DFT results

2H-AlN, nearest-neighbor Hf_Al–v_N pair, spin state with total moment 0 μB for defect charge +2 and 1 μB for defect charge +1 | HISS (remark: the pair isn't bound at some charges) | mass-weighted displacement ΔQ between the charge states (+2/+1): 1.56 amu^½ Å | largest displacement of an atom between the charge states (+2/+1): 0.14 Å
zinc blende AsGa, nearest-neighbor As_Ga–H_i pair, spin state with total moment 1 μB for defect charge 0 and 0 μB for defect charge -1 | r²SCAN (remark: one charge is never the lowest (negative U)) | mass-weighted displacement ΔQ between the charge states (0/-1): 1.25 amu^½ Å | largest displacement of an atom between the charge states (0/-1): 0.04 Å
HfZrO4 (Pc), Ga on Hf's site next to a vacancy of O, on the O site with 2 Hf + 1 Zr neighbours at a mean 2.11 Å, net spin 1 μB at charge -2 and 0 μB at charge -3 | DD-r2SCAN (remark: it has rearranged away from the named sites) | mass-weighted displacement ΔQ between the charge states (-2/-3): 3.27 amu^½ Å | largest displacement of an atom between the charge states (-2/-3): 0.28 Å
4H-SiC (P63mc), vacancy of C next to interstitial H, on the quasi-cubic site of C, net spin 1 μB at charge 0 and 0 μB at charge -1 | HSE | mass-weighted displacement ΔQ between the charge states (0/-1): 1.21 amu^½ Å | largest displacement of an atom between the charge states (0/-1): 0.13 Å
wurtzite GaN (P63mc), Fe on Ga's site next to a vacancy of N, net spin 5 μB at charge +1 and 4 μB at charge 0 | DD-r2SCAN | mass-weighted displacement ΔQ between the charge states (+1/0): 1.74 amu^½ Å | largest displacement of an atom between the charge states (+1/0): 0.15 Å
alpha-quartz O2Si (P3221, no. 154), nearest-neighbor v_Si–H_i pair, net moment 1 μB in the 0 state and 0 μB in the -1 state, metastable atomic configuration in the 0 and -1 states | r²SCAN | mass-weighted displacement ΔQ between the charge states (0/-1): 3.08 amu^½ Å | largest displacement of an atom between the charge states (0/-1): 0.37 Å
bixbyite O3Y2, vanadium at the Y position, on Y bonded to 6 O at 2.28 Å on average, magnetization 2 μB per cell at charge 0 and 3 μB per cell at charge -1 | DD-r2SCAN | mass-weighted displacement ΔQ between the charge states (0/-1): 1.83 amu^½ Å | largest displacement of an atom between the charge states (0/-1): 0.16 Å
rutile O2Sn, C_O, net magnetization 0 μB (q = +4), 1 μB (q = +3), metastable geometry for q = +3 | r²SCAN (remark: it has rearranged away from the named sites; one charge is never the lowest (negative U); the same atoms are lower as another defect) | mass-weighted displacement ΔQ between the charge states (+4/+3): 2.56 amu^½ Å | largest displacement of an atom between the charge states (+4/+3): 0.14 Å
MgO (Fm-3m, no. 225), Mn_Mg, spin state with total moment 4 μB for defect charge +1 and 5 μB for defect charge 0 | DD-r2SCAN | mass-weighted displacement ΔQ between the charge states (+1/0): 1.67 amu^½ Å | largest displacement of an atom between the charge states (+1/0): 0.19 Å
monoclinic O2Zr (P21/c, no. 14), C_i, spin state with total moment 1 μB for defect charge +1 and 0 μB for defect charge 0 | HISS (remark: one charge is never the lowest (negative U)) | mass-weighted displacement ΔQ between the charge states (+1/0): 2.02 amu^½ Å | largest displacement of an atom between the charge states (+1/0): 0.24 Å
rutile GeO2, N_O, spin state with total moment 0 μB for defect charge +3 and 1 μB for defect charge +2 | r²SCAN (remark: it has rearranged away from the named sites; one charge is never the lowest (negative U); the same atoms are lower as another defect; one charge would lose its carrier to a band) | mass-weighted displacement ΔQ between the charge states (+3/+2): 4.96 amu^½ Å | largest displacement of an atom between the charge states (+3/+2): 0.64 Å
H_i near the Al2SiO5/GaN(0001) interface, a-Al2SiO5 on N-face GaN(000-1), interface 2, 2.8 Å into the a-Al2SiO5, 1 O neighbours for q = +1, 1 Al for q = -1 | HSE (remark: one site in one model; one charge is only metastable; its depth differs with its charge; this method missed its lab check; includes rebonding) | mass-weighted displacement ΔQ between the charge states (+1/0): 14.6 amu^½ Å
Si-I, nearest-neighbor Au_Si–Li_i pair, spin state with total moment 2 μB for defect charge 0 and 1 μB for defect charge -1 | DD-r2SCAN (remark: the spin is unsure) | mass-weighted displacement ΔQ between the charge states (0/-1): 1.69 amu^½ Å | largest displacement of an atom between the charge states (0/-1): 0.08 Å
2H-Se2W, v_W, net magnetization 2 μB (q = 0), 3 μB (q = -1), metastable geometry for q = 0 | HSE (remark: the spin is unsure) | mass-weighted displacement ΔQ between the charge states (0/-1): 3.95 amu^½ Å | largest displacement of an atom between the charge states (0/-1): 0.17 Å
β-N4Si3, nearest-neighbor Al_Si–O_N pair, on N bonded to 3 Si at 1.73 Å on average, magnetization 1 μB per cell at charge -1 and 0 μB per cell at charge -2 | HISS (remark: one charge is never the lowest (negative U); the pair isn't bound at some charges) | mass-weighted displacement ΔQ between the charge states (-1/-2): 2.12 amu^½ Å | largest displacement of an atom between the charge states (-1/-2): 0.37 Å
GaInO4Zn (P2/m, no. 10), nearest-neighbor Al_Ga–F_i pair, cation-ordered structure, total magnetic moment 2 μB for q = +1 and 1 μB for q = 0 | HISS (remark: the same atoms are lower as another defect) | mass-weighted displacement ΔQ between the charge states (+1/0): 3.41 amu^½ Å | largest displacement of an atom between the charge states (+1/0): 0.25 Å